| compound | space group | system | theory | remark | result |
|---|---|---|---|---|---|
| Ti2GaC MAX phase | P63/mmc | B substituting for C, 1 in 8 | r2SCAN meta-GGA | - | density of states N(E) averaged over approximately E<sub>F</sub> ± 0.4 eV 0.380 states/eV per atom |
| TiTaNb<sub>2</sub>Co<sub>8</sub> | P-4m2, no. 115 | W<sub>Nb</sub> center, sublattice concentration 1/4 | r2SCAN meta-GGA | doubtful | total spin moment m<sub>s</sub> of the cell 23.88 μ_B |
| Ta<sub>2</sub>NbW<sub>2</sub>Mo<sub>2</sub> | Amm2, no. 38 | - | HSE06 hybrid DFT | - | volume 16.5 Å^3/atom |
| Co<sub>2</sub>Cu<sub>2</sub>Al (101) surface | I4/mmm, no. 139 | slab thickness = 8.2 Å | HISS | - | calculated electronic band gap 0.00 eV |
| Ca<sub>4</sub>Zn<sub>3</sub>Cu<sub>3</sub>Al<sub>2</sub> | Pm, no. 6 | - | HSE06 hybrid DFT | - | E<sub>form</sub> -0.23 eV per atom |
| MgLaAgIn | F-43m, no. 216 | Sn<sub>In</sub> center, sublattice concentration 1/8 | r2SCAN+SOC | - | density of states N(E) averaged over approximately E<sub>F</sub> ± 0.4 eV 0.386 states/eV per atom |
| Zr<sub>4</sub>Se<sub>2</sub>Te<sub>3</sub>S<sub>3</sub> | Cm, no. 8 | - | LAK | doubtful: it includes the strain energy of another functional's geometry | E<sub>mix</sub> (ref. Zr<sub>2</sub>SeTe<sub>3</sub> and Zr<sub>2</sub>SeS<sub>3</sub>, both Pm) 10.33 meV per atom |
| La2PbI2 | R-3m | sheet, 2 layers | HSE06+D3 | - | EA 3.99 eV |
| HfCu<sub>4</sub>Al | F-43m, no. 216 | Ag<sub>Cu</sub> center, sublattice concentration 1/16 | DFT-LDA | - | density of states N(E) averaged over approximately E<sub>F</sub> ± 0.4 eV 0.460 states/eV per atom |
| LuIrAl | P-62m | (10-10) surface, 12.0 Å film | vdW-DF-C09 | doubtful: it includes the strain energy of another functional's geometry | surface energy γ 2.08 J/m2 |
| Y<sub>3</sub>Cu<sub>2</sub> | Cmmm, no. 65 | - | MACE-MPA-0 (machine-learned potential) | - | volume 24.2 Å^3/atom |
| Mg3Pt2PdGa3 | P31m | neutral Ga-on-Pt antisite, 27-atom cell | HSE12s | - | density of states N(E) averaged over approximately E<sub>F</sub> ± 0.4 eV 0.296 states/eV per atom |
| Mg25Sn2Te27 | Imm2 | middle pair | HSE06 hybrid DFT | - | d<sub>min</sub>(Sn–Sn) 6.489 Å |
| Ti2FeAl3 | P63/mmc | neutral Ti vacancy, 36-atom cell, from the pure elements | SOGGA | doubtful: it includes the strain energy of another functional's geometry | energy of formation 2.82 eV |
| CaPb<sub>4</sub>S<sub>5</sub> | I4/m, no. 87 | Ga<sub>Pb</sub> center, sublattice concentration 1/12 | r2SCAN+SOC | - | calculated widest DOS gap near the Fermi level E<sub>F</sub> 0.584 eV; calculated E<sub>gap</sub> (HOMO-LUMO) 0.000 eV |
| Ti<sub>13</sub>Co<sub>2</sub> | P-1, no. 2 | neutral v<sub>Ti</sub> center (site 2 of 7), 30-atom supercell | BEEF-vdW | - | density of states N(E) averaged over approximately E<sub>F</sub> ± 0.4 eV 1.420 states/eV per atom |
| SnSb<sub>2</sub>Te<sub>4</sub> | R-3m, no. 166 | Ru<sub>Sb</sub> center, sublattice concentration 1/8 | HSE06 hybrid DFT | - | calculated widest DOS gap near the Fermi level E<sub>F</sub> 0.323 eV; calculated E<sub>gap</sub> (HOMO-LUMO) 0.000 eV |
| NaCrF<sub>6</sub> (001) surface | Fm-3m, no. 225 | slab thickness = 4.1 Å | DFT (PBEsol) | - | surface energy γ 0.09 J/m2 |
| AgCu<sub>2</sub>Al<sub>4</sub> | I4mm, no. 107 | Zn<sub>Cu</sub> center (next to 8 Al and 4 Cu), sublattice concentration 1/10 | PET-OMat-S (machine-learned potential) | - | substitutional energy 0.43 eV |
| Ti<sub>7</sub>Ni<sub>3</sub> (10-10) surface | P6<sub>3</sub>mc, no. 186 | slab thickness = 13.5 Å | BLYP | - | density of states N(E) averaged over approximately E<sub>F</sub> ± 0.2 eV 1.324 states/eV per atom |
| AgNCO | P2<sub>1</sub>/m, no. 11 | Cl<sub>O</sub> center, sublattice concentration 1/8 | SCAN+rVV10 | - | total spin moment m<sub>s</sub> of the cell 1 μ_B; largest local spin magnetic moment μ<sub>spin</sub> 0.167 μ_B |
| Pb<sub>2</sub>CdS<sub>3</sub> (001) surface | Immm, no. 71 | slab thickness = 12.1 Å | r2SCAN meta-GGA | - | EA 3.20 eV |
| ZrTi<sub>3</sub>Ge<sub>3</sub>Si<sub>5</sub> | P2, no. 3 | Al<sub>Ge</sub> center (next to 2 Ge, 7 Si, 3 Ti and 2 Zr), sublattice concentration 1/9 | DFT (PBEsol) | - | substitutional energy 0.44 eV |
| Zr<sub>2</sub>Nb<sub>3</sub>Fe | R-3m, no. 166 | Co<sub>Fe</sub> center, sublattice concentration 1/4 | vdW-DF-C09 | - | density of states N(E) averaged over approximately E<sub>F</sub> ± 0.4 eV 0.967 states/eV per atom |